Crystal; Method; Adatom–Cu bond length (shortest) at the lowest-barrier diffusion transition state [Å]; Adatom z coordinate at the saddle point of the easiest hop, with the clean surface's topmost atom at z = 0 [Å]; q_Bader(TS), lowest-barrier hop [e]; Adatom local spin magnetic moment, magnitude, by Hirshfeld analysis at the saddle of the minimum-barrier hop [μ_B]
lone Al ad-atom on Cu(110); r2SCAN+rVV10; 2.31; 1.13; 1.10; 0.00